First-principles data

rMS-RPBEl gives Al₃Ca₂InO₈ in Pm, monoclinic a mixing enthalpy with respect to P21/m CaAl₂O₄ and P21/m CaIn₂O₄ of 50.16 meV/atom.